Calculated properties

Ni<sub>7</sub>GaAs<sub>2</sub> (space group I4/mmm, #139) | MACE-MPA-0 (machine-learned potential) | volume 12.8 Å³ per atom
Ru<sub>6</sub>In<sub>5</sub>P (space group Immm, #71) | PET-OMat-S (machine-learned potential) | volume 16.2 Å³ per atom
SbB4N5 (space group I-4) | r²SCAN | volume 7.7 Å³ per atom
Ni2CuIn (space group Fm-3m) | DFT-LDA | volume 12.4 Å³ per atom
BaCaAg<sub>2</sub>As<sub>2</sub> (space group P-3m1, #164), under uniaxial strain of +0.75% in the [11-20] direction | PET-OMat-S (machine-learned potential) | energy relative to the unstrained cell 0.377 meV/atom | uniaxial stress, positive in tension 0.634 GPa
Ru<sub>4</sub>Cu<sub>3</sub>Al<sub>3</sub> (space group Cm, #8) | PET-OMat-S (machine-learned potential) | energy of formation -0.15 eV per atom
SrMg<sub>2</sub>Te<sub>3</sub> (space group P-3m1, #164) | r²SCAN | onset of strong absorption (10 per μm) 3.044 eV | reflectance at 589 nm 24.49 % | refractive index at 589 nm 2.959 | extinction coefficient at 589 nm 0.001 | refractive index at 193 nm 1.585 | extinction coefficient at 193 nm 2.356
Hg<sub>3</sub>ZnTe<sub>4</sub> (space group Pc, #7) | HSE (remark: doubtful: it includes the strain energy of another functional's geometry) | energy relative to the I-42m order 3.315 meV/atom
La<sub>6</sub>InGe<sub>2</sub> (space group P-62m, #189) | PET-OMat-S (machine-learned potential) | lowest optical phonon at the zone centre (negative if imaginary) 43.23 cm⁻¹
Ru7Ga3 (space group C2/m) | GGA-PBEsol | bulk modulus 258 GPa
Mg2ScWO6 (space group R3), R3 order with 75% unlike pairs | GGA-PBEsol | volume 10.8 Å³ per atom
ZnHf<sub>4</sub>In<sub>5</sub> (space group P4/mmm, #123) | vdW-DF3-opt2 | density of states within about 0.2 eV of the Fermi level 0.553 states/eV per atom
Cu<sub>2</sub>GeS<sub>3</sub> (space group Cm, #8), ordered variant in Cm | DFT-LDA | volume 17.7 Å³ per atom
rhombohedral LaNiO<sub>3</sub>, under uniaxial strain of -1.2% in the [1-100] direction | optB88-vdW (remark: doubtful: the differences between the cells may be largely numerical noise or rounding) | density of states within about 0.2 eV of the Fermi level 0.320 states/eV per atom
SbSO (space group I4/mmm) | HSE (remark: doubtful) | theoretical smallest direct gap 1.470 eV
MgYRh<sub>2</sub>Sn<sub>2</sub> (space group P-3m1, #164), at the lattice parameters of MgYRh<sub>2</sub>Ge<sub>2</sub> | HSE | theoretical band gap 0.00 eV